N12 gives Ga6Al9As2P10Sb3 (#5) (two solute atoms near each other) (remark: doubtful: the reference from which the result counts may be unsound) a pair interaction energy (negative = attractive) of 0.068 eV.
r2SCAN+D3(BJ) predicts that ZrBrCl (R3m) has a CBM effective mass of 0.70 m₀.
DFT (r2SCAN) gives neutral zinc on the gold site (Zn_Au) (next to 1 Au and 11 Zn) in Au3Zn13 (#38) (32-atom host supercell, Au-rich regime) (remark: doubtful) a defect formation energy of 0.78 eV.
BEEF-vdW gives a (11-20) slab of Ga3AlP2Sb2 (#160) (4.1 Å thick film) (remark: doubtful: it includes the strain energy of another functional's geometry) a specific surface energy of 0.41 J m⁻².
DFT (r2SCAN) gives Na2CdSiSe4 (I-42m) a formation energy per atom of -0.93 eV atom⁻¹.
PBEsol+D3(BJ) predicts that I substituting for S (site 2 of 3) in Sb4S3SeTe2 (R3m) (16.7% I) has a calculated E_gap (HOMO-LUMO) of 0.000 eV.
HSE03 predicts that Hf3PtS4Te4 (#10) has a DOS within ~0.4 eV of EF of 0.217 states/eV per atom.
PET-OMAD-S (machine-learned potential) gives a neutral platinum self-interstitial (Pt_i) in Ba2Pt3 (#15) (30-atom host supercell, Ba-rich regime) a defect formation energy of 2.74 eV.